According to r²SCAN+rVV10, AgCuPtS2 (Pmm2) has a formation energy from the elements of -0.29 eV atom⁻¹.
According to r2SCAN meta-GGA, Cs40Na10CrAg9Bi20 (P-1) has a formation energy from the elements of -0.46 eV atom⁻¹.
At the r²SCAN+rVV10 level, PbTiO4 (Cmmm) shows a formation energy from the elements of -2.15 eV atom⁻¹.
According to r2SCAN meta-GGA, PtSi2O6 (P-3) has a formation energy from the elements of -2.17 eV atom⁻¹.
At the r²SCAN+U level, HfW2O5 (Cmcm) shows a formation energy from the elements of -2.28 eV atom⁻¹.
According to r2SCAN meta-GGA, Sc2RhO5 (R-3m) has a formation energy from the elements of -2.53 eV atom⁻¹.
At the r²SCAN+U+rVV10 level, CdMnGeO4 (P4122) shows a formation energy from the elements of -1.81 eV atom⁻¹.
At the r²SCAN+rVV10 level, CuHfTaTe5 (C2/m) shows a formation energy from the elements of -0.52 eV atom⁻¹.
According to r²SCAN+rVV10, BiGaO3 (Cm) has a formation energy from the elements of -1.73 eV atom⁻¹.
According to r²SCAN+rVV10, Zr2TiAs4 (R-3m) (ISPIN = 1) has a formation energy from the elements of -0.87 eV atom⁻¹.
At the r2SCAN meta-GGA level, VGe (Pm-3m) (ISPIN = 1) shows a formation energy from the elements of 0.08 eV atom⁻¹.
According to r2SCAN meta-GGA, SrW2O7 (P1) has a formation energy from the elements of -2.62 eV atom⁻¹.